Calculated properties

We ran CCSD(T)//ωB97X-D3(BJ) on dissociative electron ionisation of an isolated IrF2(OH) molecule giving neutral IrF(OH), F⁺ and 2 outgoing electrons (remark: not checked against measurements) and found that its reaction threshold energy from thermochemistry at 0 K is 20.71 eV.
When the gas-phase dissociative electron attachment e⁻ + SiCl3(NEt2) → SiCl3 + NEt2⁻ is calculated with r2SCAN-D4//ωB97X-D3(BJ) (remark: not checked against measurements), the reaction threshold energy from thermochemistry at 0 K is 3.16 eV.
When the gas-phase dissociative ionization e⁻ + SnMe(OMe) → SnMe + OCH3⁺ (rearranged) + 2 e⁻ is calculated with ωB97M-V//ωB97X-D3(BJ) (remark: not checked against measurements), the reaction threshold energy from thermochemistry at 0 K is 10.49 eV.
When the electron-induced dipolar dissociation of gaseous WHF5 into F⁻ and WHF4⁺ is calculated with PBE0-D3(BJ)//ωB97X-D3(BJ) (remark: not checked against measurements), the reaction threshold energy from thermochemistry at 0 K is 9.96 eV.
We ran PBE0-D3(BJ)//ωB97X-D3(BJ) on the gas-phase ion-pair formation e⁻ + IrCp(CO)(PMe3) → Ir(CO)(PMe3)⁺ + Cp⁻ + e⁻ (remark: not checked against measurements) and found that its reaction threshold energy from thermochemistry at 0 K is 8.89 eV.
We ran B2GP-PLYP-D3(BJ)//ωB97X-D3(BJ) on the gas-phase dissociative electron attachment e⁻ + Co(iPr-amd) → Co + iPr-amd⁻ (iPr-amd: N,N'-diisopropylacetamidinato) (remark: not checked against measurements; spin-contaminated; an electronic state is unsure) and found that its reaction threshold energy from thermochemistry at 0 K is 0.67 eV.
We ran ωB97M-V//ωB97X-D3(BJ) on the gas-phase dissociative ionization e⁻ + Te(OH)(OEt) → Te(OEt) + OH⁺ + 2 e⁻ (remark: not checked against measurements) and found that its reaction threshold energy from thermochemistry at 0 K is 15.80 eV.
When the gas-phase dissociative ionization e⁻ + AlCl(OSiMe3) → Al(OSiMe3)⁺ + Cl + 2 e⁻ is calculated with PBE0-D3(BJ)//ωB97X-D3(BJ) (remark: not checked against measurements), the reaction threshold energy from thermochemistry at 0 K is 11.53 eV.
When the CoO + Br⁻ channel of DEA to gaseous CoOBr is calculated with CCSD(T)//ωB97X-D3(BJ) (remark: not checked against measurements), the reaction threshold energy from thermochemistry at 0 K is 0.18 eV.
When the gas-phase dissociative electron attachment e⁻ + Sb(SiMe3)2 → Sb(SiMe3) + SiMe3⁻ is calculated with ωB97M-V//ωB97X-D3(BJ) (remark: not checked against measurements), the reaction threshold energy from thermochemistry at 0 K is 1.66 eV.
When the gas-phase dissociative ionization e⁻ + Si(NH2)(OMe) → Si(NH2)⁺ + OCH3 + 2 e⁻ is calculated with PBE0-D3(BJ)//ωB97X-D3(BJ) (remark: not checked against measurements), the reaction threshold energy from thermochemistry at 0 K is 11.32 eV.
We ran ωB97M-V//ωB97X-D3(BJ) on the SnHBr2 + H⁻ channel of DEA to gaseous SnH2Br2 (remark: not checked against measurements) and found that its reaction threshold energy from thermochemistry at 0 K is 2.22 eV.